PBEsol run on orthorhombic TiNi₂CuAl₂ (#38) finished: electronic DOS in a window of about ±0.4 eV centered on the Fermi energy = 0.687 states/eV per atom
MACE-MPA-0 (machine-learned potential) run on Zr8GaCo3 (P422) finished: polycrystalline shear wave velocity = 1.886 km/s, Debye temperature from elastic constants = 238.1 K
HISS run on rhombohedral Cd₂Zn₃S₂Te₃ (#160), (112̄0) surface plane, 6.3 Å thick film finished: CBM depth below vacuum = 3.37 eV
OFR2 run on tetragonal CoPtNi₂ (#119), neutral Nᵢ center, 32-atom cell, chemical potentials of the pure elements (remark: doubtful: it includes the strain energy of another functional's geometry) finished: defect formation energy = 0.63 eV
PET-OMat-S (machine-learned potential) run on cubic ZrMnCu₄ (#216) finished: polycrystalline shear modulus in the Voigt-Reuss-Hill approximation = 51.06 GPa, modulus of elasticity (Hill average) = 133.5 GPa, elastic constant C11 = 174.0 GPa, elastic constant C12 = 85.95 GPa, elastic constant C44 = 56.38 GPa, highest phonon frequency at q = 0 for the cell used in the calculation = 328.9 cm-1
LDA (VWN) run on orthorhombic VMoNi₁₄ (#44) (remark: doubtful: it includes the strain energy of another functional's geometry) finished: energy of mixing ΔE_mix (reference states: VNi₇ and MoNi₇, both in space group P6̄m2) = -0.959 meV per atom
PET-OMAD-S (machine-learned potential) run on La7Zr (Fm-3m), Lu substituting for La (next to 12 La), 1 in 28 finished: energy of substitution = -0.40 eV
r2SCAN+rVV10 run on rhombohedral Ag₃Cu₂ (#166), neutral V_{Cu} center, 35-atom host supercell finished: electronic DOS in a window of about ±0.4 eV centered on the Fermi energy = 0.272 states/eV per atom